Calculated properties

HSE06 run on gallium arsenide, O_As–Se_As complex, charge +1, spin 1/2, about Cs symmetry, nucleus: As with 4 Ga at 2.44 to 2.46 Å, 2.46 Å from the atom with the most spin, mean of 2 alike (remark: this charge is never the stable one; the isotropic part lacks core polarization; in a test radical the isotropic part was over 25% off the all-electron value) finished: ⁷⁵As A-tensor principal value closest to zero = 83.4 MHz, ⁷⁵As principal hyperfine coupling constant of intermediate magnitude = 87.7 MHz, ⁷⁵As principal hyperfine coupling constant of largest magnitude = 169 MHz
HSE06 run on gallium nitride, As_N–As_N complex, charge +1, spin 1/2, about Cs symmetry, nucleus: As with 4 Ga at 2.28 to 2.34 Å, part of the defect and with the most spin, mean of 2 alike (remark: the isotropic part lacks core polarization; in a test radical the isotropic part was over 25% off the all-electron value) finished: ⁷⁵As A-tensor principal value closest to zero = 22.8 MHz, ⁷⁵As principal hyperfine coupling constant of intermediate magnitude = 26.1 MHz, ⁷⁵As principal hyperfine coupling constant of largest magnitude = 370 MHz